Ga2AsP(001) covered by HfRh3 by r2SCAN meta-GGA => interfacial energy σ 0.17 J m⁻²
c-BN(001) covered by Mo2B by r2SCAN meta-GGA => interfacial energy σ 4.20 J m⁻²
Si(110) covered by ScRe2 by r2SCAN meta-GGA => interfacial energy σ 0.13 J m⁻²
Hf5Sn3 on Cd2SeTe(001) by r2SCAN meta-GGA => interfacial energy σ 0.01 J m⁻²
AlGaSb2(110) covered by Cd by r2SCAN meta-GGA => interfacial energy σ 0.47 J m⁻²
6H-SiC(0001) covered by ZrMo2 by r2SCAN meta-GGA => interfacial energy σ 0.64 J m⁻²
Pd on 3C-SiC(110) by r2SCAN meta-GGA => interfacial energy σ 0.00 J m⁻²
Ga2AsSb(001) covered by Nb3Pt by r2SCAN meta-GGA => interfacial energy σ 0.93 J m⁻²
BeTe(110) covered by Au2Pb by r2SCAN meta-GGA => interfacial energy σ 0.51 J m⁻²
Cd2SeTe(001) covered by Mo3Ga by r2SCAN meta-GGA => interfacial energy σ 1.55 J m⁻²
ZnTe(110) covered by Eu by r2SCAN meta-GGA => interfacial energy σ -4.05 J m⁻²
GaSb(100) covered by MoIr by r2SCAN meta-GGA => interfacial energy σ 0.60 J m⁻²
PtSi on Si(001), with segregated As by r2SCAN meta-GGA => interfacial energy σ 0.68 J m⁻²
InP(100) covered by Ho by r2SCAN meta-GGA => interfacial energy σ -3.95 J m⁻²
Ge(111) covered by YNi3 by r2SCAN meta-GGA => interfacial energy σ -0.69 J m⁻²
BP(110) covered by ZrB2 by r2SCAN meta-GGA => interfacial energy σ 2.74 J m⁻²
Si(100) covered by TaSi2, with H segregation by r2SCAN meta-GGA => interfacial energy σ 1.59 J m⁻²
Ti5Si3 on diamond(001) by r2SCAN meta-GGA => interfacial energy σ 3.56 J m⁻²
AlGaN2(10-10) covered by Ta3B4 by r2SCAN meta-GGA => interfacial energy σ 2.45 J m⁻²
GaN(0001) covered by ReB2 by r2SCAN meta-GGA => interfacial energy σ 2.87 J m⁻²
Mo2C on Si(111) by r2SCAN meta-GGA => interfacial energy σ 0.99 J m⁻²
AlAs(001) covered by Cu by r2SCAN meta-GGA => interfacial energy σ 1.37 J m⁻²
3C-SiC(110) covered by ErS by r2SCAN meta-GGA => interfacial energy σ 2.03 J m⁻²
Si(111) covered by Ta2Si, with Sb segregation by r2SCAN meta-GGA => interfacial energy σ 1.49 J m⁻²